With PBEsol, we obtain for Y₂CoWO₆ (R-3) (fixed Y₂CoCrO₆ cell) (remark: doubtful) a net magnetization of 0.30 Bohr magnetons per atom.

With GLLB-SC, we obtain for Na₂ZrSeO₆ (R-3) ((0001)-plane biaxial strain: -1%) a calculated band gap of 4.19 eV.

Calculations on NaLiInGaS4 (C2) with HSE06 (remark: doubtful: it includes the strain energy of another functional's geometry) yield a relative energy vs. I-4 ordering of 42.35 meV atom⁻¹.

With MACE-MPA-0 (machine-learned potential), we obtain for La2TaNbO8 (P2) a K0 of 131 GPa.